Computed values

Task: estimate the G0W0@ωB97X-D3(BJ)//ωB97X-D3(BJ) result for gaseous SnCl2(NEtMe) (name: dichloro(ethylmethylamido)tin) (remark: not checked against measurements).
Answer: ionisation energy of occupied level 25, counted from the highest, degenerate levels grouped 24.9 eV, ionisation energy of occupied level 26, counted from the highest, degenerate levels grouped 28.9 eV and ionisation energy of occupied level 27, counted from the highest, degenerate levels grouped 29.8 eV